| Crystal | Space group | Functional | Result |
|---|---|---|---|
| Y6Rh5Ga | Immm | DFT (r2SCAN) | nearest neighbours (Y–Rh) 2.95 Å; nearest neighbours (Y–Ga) 3.01 Å |
| CeIr2P2 | No. 129 | DFT (r2SCAN) | nearest neighbours (Ir–P) 2.34 Å; nearest neighbours (Ce–P) 3.11 Å |